DFT results

monoclinic Sc₅S₇ (space group C2/m, No. 12), neutral S monovacancy (site 4 of 4), 36-atom host supercell by DFT (r2SCAN) → density of states within about 0.4 eV of the Fermi level 0.309 states/eV per atom
tetragonal AgY₂Ge₂ (space group P4/mbm, No. 127), neutral Ge-on-Ag antisite, 30-atom host supercell by hybrid DFT (HSE06) → density of states within about 0.4 eV of the Fermi level 0.316 states/eV per atom
orthorhombic NiCoRu₂ (space group Pmmm, No. 47) by DFT (LDA) → density of states within about 0.4 eV of the Fermi level 1.397 states/eV per atom, spin polarisation near the Fermi level -3.69 %, largest spin moment on one atom 0.769 μB
delta-Ni₂Al₃, substitutional As impurity at the Al site (11-fold site), site fraction 1/18 by DFT (LDA) → density of states within about 0.4 eV of the Fermi level 0.274 states/eV per atom
Nb3Au (space group Pm-3n), Bi substituting for Nb, 1 in 24 by DFT (PBEsol) → density of states within about 0.4 eV of the Fermi level 1.064 states/eV per atom
cubic AgAuZrMg (space group F-43m, No. 216), substitutional Ta impurity at the Zr site, site fraction 1/8 by DFT (r2SCAN) → density of states within about 0.4 eV of the Fermi level 0.427 states/eV per atom
trigonal AlAu (space group P-31m, No. 162) by OFR2 → density of states within about 0.4 eV of the Fermi level 0.205 states/eV per atom
Fe3Pt4PdNi4 (space group Pm), neutral Ni-on-Fe antisite (next to 5 Ni and 7 Pt), 24-atom cell by DFT (r2SCAN) → density of states within about 0.4 eV of the Fermi level 0.661 states/eV per atom, spin polarisation near the Fermi level -53.78 %, net spin moment of the cell 28.26 μB, largest spin moment on one atom 3.443 μB
monoclinic Mo₈P₅ (space group Pm, No. 6), substitutional As impurity at the P site (site 3 of 5), site fraction 1/10 by DFT (PBEsol) → density of states within about 0.4 eV of the Fermi level 0.578 states/eV per atom
InAl2N2As (space group Cm), neutral N-on-As antisite (next to 3 Al and 1 In), 36-atom cell by vdW-DF2 → density of states within about 0.4 eV of the Fermi level 0.058 states/eV per atom
rhombohedral Al₃Ni₂CoRu₂ (space group R3m, No. 160), neutral Co-on-Ru antisite (8-fold site), 32-atom host supercell by TASK → density of states within about 0.4 eV of the Fermi level 0.555 states/eV per atom, spin polarisation near the Fermi level -48.61 %, net spin moment of the cell 12.84 μB, largest spin moment on one atom 2.278 μB
TiZn2Al5 (space group P-1) by DFT (LDA) → density of states within about 0.4 eV of the Fermi level 0.351 states/eV per atom
monoclinic ZrSc₅N₆ (space group C2/m, No. 12) by BEEF-vdW → density of states within about 0.4 eV of the Fermi level 0.134 states/eV per atom
BaCu2In (space group R-3m), neutral Cu vacancy, 32-atom cell by DFT (PBEsol) → density of states within about 0.4 eV of the Fermi level 0.568 states/eV per atom
Al8C3N4 (space group R-3m), S substituting for N (site 2 of 2), 1 in 12 by DFT (r2SCAN) → density of states within about 0.4 eV of the Fermi level 0.085 states/eV per atom
tetragonal CuNiZr₄ (space group I422, No. 97), substitutional Ta impurity at the Zr site, site fraction 1/16 by r²SCAN+SOC → density of states within about 0.4 eV of the Fermi level 1.085 states/eV per atom